Crystal & Case & Functional & Remark & Result \\
\hline
amorphous Ga-Zn mixed oxide with a molar Ga-to-Zn ratio of 1:1 & O atom (bonded to 3 Zn; 3.30 Å from the defect) at an O vacancy holding two H (charge +2; as one H on metal and a hydroxyl; the missing O was bonded to 1 Ga and 2 Zn; nearest metals Ga at 1.7 Å, Zn at 2.1 Å, Zn at 2.1 Å, Zn at 2.9 Å and Zn at 3.8 Å) & HSE06 on r2SCAN geometries & such values missed their lab check; a learned potential made the glass & C_Q(¹⁷O) 5.82 MHz \\
amorphous In-Ga mixed oxide with a molar In-to-Ga ratio of 2:1 & O atom (bonded to 2 In and 1 Ga at 1.85 to 2.08 Å), defect-free, quenched sample 3 & HSE06 on r2SCAN geometries & such values missed their lab check; a learned potential made the glass & C_Q(¹⁷O) 5.63 MHz \\
non-crystalline In2O3 & O atom (bonded to 4 In; 3.75 Å from the defect) at interstitial H (charge -1; as H on metal; nearest metals In at 1.9 Å, In at 2.0 Å, In at 2.9 Å, In at 3.3 Å and In at 3.4 Å) & r²SCAN & such values missed their lab check; a learned potential made the glass; the structure isn't a minimum in HSE06; usually not the lowest form at this charge & C_Q(¹⁷O) 1.95 MHz; quadrupole asymmetry parameter η 0.71 \\
amorphous In-Ga mixed oxide with a molar In-to-Ga ratio of 1:5 & O atom (bonded to 1 In and 2 Ga; 3.29 Å from the defect) at an O vacancy (charge 0; the missing O was bonded to 3 Ga; nearest metals Ga at 1.5 Å, Ga at 1.6 Å, Ga at 2.1 Å, Ga at 3.3 Å and Ga at 3.4 Å) & HSE06 on r2SCAN geometries & such values missed their lab check; a learned potential made the glass & C_Q(¹⁷O) 5.29 MHz \\
amorphous In-Zn mixed oxide with a molar In-to-Zn ratio of 1:2 & O atom (bonded to 1 In and 3 Zn; 2.39 Å from the defect) at an O vacancy holding one H (charge -1; as H on metal; the missing O was bonded to 2 In and 2 Zn; nearest metals In at 1.9 Å, Zn at 2.1 Å, Zn at 2.1 Å, In at 2.2 Å and Zn at 3.5 Å) & HSE06 on r2SCAN geometries & such values missed their lab check; a learned potential made the glass; it may ionize in a larger cell; metals trap two of the electrons, and in HSE06 such forms are almost never as stable as charge +1 & C_Q(¹⁷O) -2.38 MHz \\
In-Ga-Zn oxide (amorphous, 2:1:3 metal atomic ratio) & O atom (bonded to 2 Ga and 1 Zn; to 1 Ga and 2 Zn without the defect; 3.24 Å from the defect) at interstitial H (charge -1; as a hydroxyl; nearest metals Ga at 2.3 Å, Zn at 2.6 Å, Ga at 2.6 Å, In at 2.8 Å and In at 2.8 Å) & r²SCAN & such values missed their lab check; a learned potential made the glass; metals trap two of the electrons, and in HSE06 such forms are almost never as stable as charge +1; includes a lasting rearrangement of the glass & C_Q(¹⁷O) 5.86 MHz; quadrupole asymmetry parameter η 0.25 \\
In-Ga-Zn oxide (amorphous, 2:3:1 metal atomic ratio) & O atom (bonded to 2 In and 1 Ga; 3.17 Å from the defect) at interstitial H (charge -1; as H on metal; nearest metals Ga at 1.9 Å, Ga at 2.0 Å, In at 2.0 Å, Zn at 2.6 Å and In at 3.3 Å) & r²SCAN & such values missed their lab check; a learned potential made the glass; usually not the lowest form at this charge & C_Q(¹⁷O) 5.29 MHz; quadrupole asymmetry parameter η 0.24 \\
amorphous In-Ga mixed oxide with a molar In-to-Ga ratio of 1:2 & O atom (bonded to 1 In and 2 Ga; 1.86 Å from the defect) at an O vacancy holding two H (charge +2; as one H on metal and a hydroxyl; the missing O was bonded to 2 Ga; nearest metals Ga at 1.8 Å, Ga at 2.0 Å, Ga at 2.7 Å, In at 3.3 Å and In at 3.5 Å) & LAK on r2SCAN geometries & such values missed their lab check; a learned potential made the glass & C_Q(¹⁷O) 3.94 MHz \\
In-Ga-Zn oxide (amorphous, 3:2:1 metal atomic ratio) & O atom (bonded to 1 In and 2 Ga at 1.84 to 2.06 Å), defect-free, quenched sample 6 & HSE06 on r2SCAN geometries & such values missed their lab check; a learned potential made the glass & C_Q(¹⁷O) 5.86 MHz \\
In-Ga-Zn oxide (amorphous, 3:1:1 metal atomic ratio) & O atom (bonded to 2 In, 1 Ga and 1 Zn; 3.42 Å from the defect) at an O vacancy with one H 3.9 Å away (charge +1; as H on metal; the missing O was bonded to 1 In and 3 Zn; the metals nearest to the vacant site are Zn at 2.0 Å, Zn at 2.1 Å, Zn at 2.4 Å, In at 2.5 Å and In at 3.0 Å) & r²SCAN & such values missed their lab check; a learned potential made the glass & C_Q(¹⁷O) 2.44 MHz; quadrupole asymmetry parameter η 0.19 \\
amorphous InGaZnO4 & O atom (bonded to 1 In, 1 Ga and 1 Zn; 2.15 Å from the defect) at interstitial H (charge -1; as a hydroxyl; nearest metals Ga at 2.6 Å, Ga at 2.7 Å, In at 2.9 Å, Ga at 3.0 Å and Ga at 3.4 Å) & LAK on r2SCAN geometries & such values missed their lab check; a learned potential made the glass; metals trap two of the electrons, and in HSE06 such forms are almost never as stable as charge +1; includes a lasting rearrangement of the glass; the sign means little, as η is near 1 & C_Q(¹⁷O) -5.27 MHz \\
In-Ga-Zn oxide (amorphous, 4:1:1 metal atomic ratio) & O atom (bonded to 4 In at 2.10 to 2.25 Å), defect-free, quenched sample 7 & HSE06 on r2SCAN geometries & such values missed their lab check; a learned potential made the glass & C_Q(¹⁷O) -2.38 MHz \\
amorphous Ga-Zn mixed oxide with a molar Ga-to-Zn ratio of 5:1 & O atom (bonded to 2 Ga and 1 Zn; 3.88 Å from the defect) at an O vacancy with one H 3.9 Å away (charge -1; as H on metal; the missing O was bonded to 2 Ga and 2 Zn; the metals nearest to the vacant site are Ga at 1.4 Å, Ga at 1.7 Å, Ga at 2.1 Å, Ga at 3.0 Å and Ga at 3.6 Å) & LAK on r2SCAN geometries & such values missed their lab check; a learned potential made the glass; metals trap two of the electrons; the sign means little, as η is near 1 & C_Q(¹⁷O) -3.86 MHz \\
amorphous In-Zn mixed oxide with a molar In-to-Zn ratio of 2:1 & O atom (bonded to 2 In and 1 Zn at 1.93 to 2.12 Å) (the higher in coupling of 2 such), defect-free, quenched sample 8 & HSE06 on r2SCAN geometries & such values missed their lab check; a learned potential made the glass & C_Q(¹⁷O) 5.07 MHz \\
amorphous In-Ga-Zn oxide (In:Ga:Zn = 2:1:2) & O atom (bonded to 3 In and 1 Zn; 3.19 Å from the defect) at interstitial H (charge -1; as a hydroxyl; nearest metals Zn at 2.5 Å, In at 2.7 Å, In at 2.8 Å, In at 3.0 Å and Zn at 3.1 Å) & HSE06 on r2SCAN geometries & such values missed their lab check; a learned potential made the glass; metals trap two of the electrons, and in HSE06 such forms are almost never as stable as charge +1; includes a lasting rearrangement of the glass; the sign means little, as η is near 1 & C_Q(¹⁷O) -3.91 MHz \\
amorphous Ga-Zn mixed oxide with a molar Ga-to-Zn ratio of 1:2 & O atom (neighbours Zn at 1.89 Å (which has 2 O), Zn at 1.92 Å (4 O), Zn at 1.95 Å (4 O); 2.8 Å from the defect) at an O vacancy (charge 0; the missing O was bonded to 4 Zn; nearest metals Zn at 1.4 Å, Zn at 1.4 Å, Zn at 1.7 Å, Zn at 3.1 Å and Zn at 3.4 Å) & r²SCAN & such values missed their lab check; a learned potential made the glass; the sign means little, as η is near 1 & C_Q(¹⁷O) 4.19 MHz; quadrupole asymmetry parameter η 0.93 \\